DFT results

Within r²SCAN, a Ga atom (bonded to 4 O and 1 H; to 4 O without the defect; 2.16 Å from the defect) at interstitial H (charge -1; as H on metal; nearest metals Ga at 1.8 Å, In at 1.9 Å, Ga at 2.2 Å, Ga at 3.2 Å and Ga at 3.3 Å) in amorphous phase of In-Ga-Zn-O with 1:4:1 cation stoichiometry (remark: such values missed their lab check; a learned potential made the glass; usually not the lowest form at this charge; includes a lasting rearrangement of the glass) is found to have a ⁷¹Ga quadrupolar coupling constant C_Q of -11.0 MHz and an EFG asymmetry parameter η of 0.70.

Within LAK on r2SCAN geometries, a Ga atom (bonded to 5 O; to 6 O without the defect; 2.01 Å from the defect) at an O vacancy (charge +2; the missing O was bonded to 2 In and 1 Ga; nearest metals Ga at 2.0 Å, In at 2.1 Å, In at 2.5 Å, In at 3.0 Å and In at 3.2 Å) in a-InGaO (In:Ga = 1:2) (remark: such values missed their lab check; a learned potential made the glass; the sign means little, as η is near 1) is found to have a ⁷¹Ga quadrupolar coupling constant C_Q of 17.2 MHz.

Within LAK on r2SCAN geometries, a Ga atom (bonded to 4 O and 1 H; to 4 O without the defect; 1.76 Å from the defect) at an O vacancy holding one H (charge +1; as H on metal; the missing O was bonded to 3 Ga; nearest metals Ga at 1.8 Å, Ga at 1.9 Å, Ga at 2.2 Å, Ga at 3.6 Å and Ga at 3.8 Å) in a-InGaO (In:Ga = 1:5) (remark: such values missed their lab check; a learned potential made the glass) is found to have a ⁷¹Ga quadrupolar coupling constant C_Q of -19.6 MHz.

A Ga atom (bonded to 4 O; 3.80 Å from the defect) at an O vacancy with one H 3.9 Å away (charge -1; as H on metal; the missing O was bonded to 1 Ga and 3 Zn; the metals nearest to the vacant site are Ga at 1.6 Å, Zn at 1.6 Å, Ga at 2.0 Å, Ga at 3.2 Å and Ga at 3.3 Å) in amorphous phase of In-Ga-Zn-O with 1:3:2 cation stoichiometry was studied in HSE06 on r2SCAN geometries (remark: such values missed their lab check; a learned potential made the glass; it may ionize in a larger cell; metals trap two of the electrons, and in HSE06 such forms are almost never as stable as charge +1; the sign means little, as η is near 1), where its ⁷¹Ga quadrupolar coupling constant C_Q equals -17.5 MHz.

Within r²SCAN, a Ga atom (bonded to 4 O; 3.73 Å from the defect) at an O vacancy with one H 2.0 Å away (charge -1; as H on metal; the missing O was bonded to 3 Ga; the metals nearest to the vacant site are Ga at 1.2 Å, Ga at 1.5 Å, Ga at 2.9 Å, Ga at 3.3 Å and Ga at 3.5 Å) in amorphous Ga-Zn oxide (Ga:Zn = 5:1) (remark: such values missed their lab check; a learned potential made the glass; metals trap two of the electrons; includes a lasting rearrangement of the glass; the sign means little, as η is near 1) is found to have a ⁷¹Ga quadrupolar coupling constant C_Q of -8.2 MHz and an EFG asymmetry parameter η of 0.95.

A Ga atom (neighbours O at 1.83, 1.86 and 1.87 Å; H at 1.55 Å; nearest metal Ga at 3.04 Å; 1.55 Å from the defect) at an O vacancy with one H 2.9 Å away (charge -1; as H on metal; the missing O was bonded to 3 Ga; the metals nearest to the vacant site are Ga at 1.3 Å, Ga at 1.6 Å, Ga at 2.6 Å, Ga at 3.5 Å and Ga at 3.5 Å) in non-crystalline Ga2O3 was studied in r²SCAN (remark: such values missed their lab check; a learned potential made the glass; metals trap two of the electrons), where its ⁷¹Ga quadrupolar coupling constant C_Q equals 15.1 MHz and its EFG asymmetry parameter η equals 0.88.

Within r²SCAN, a Ga atom (bonded to 4 O; 2.36 Å from the defect) at interstitial H (charge -1; as a hydroxyl; nearest metals Zn at 2.3 Å, Ga at 2.4 Å, Ga at 2.5 Å, Ga at 2.7 Å and Ga at 2.8 Å) in a-GaZnO (Ga:Zn = 2:1) (remark: such values missed their lab check; a learned potential made the glass; metals trap two of the electrons; includes a lasting rearrangement of the glass) is found to have a ⁷¹Ga quadrupolar coupling constant C_Q of -28.9 MHz and an EFG asymmetry parameter η of 0.16.

A Ga atom (bonded to 4 O; 3.38 Å from the defect) at interstitial H (charge +1; as a hydroxyl; nearest metals Ga at 2.5 Å, In at 2.6 Å, Ga at 2.7 Å, In at 2.9 Å and Ga at 2.9 Å) in amorphous phase of In-Ga-Zn-O with 2:3:1 cation stoichiometry was studied in r²SCAN (remark: such values missed their lab check; a learned potential made the glass; the sign means little, as η is near 1), where its ⁷¹Ga quadrupolar coupling constant C_Q equals 12.6 MHz and its EFG asymmetry parameter η equals 0.98.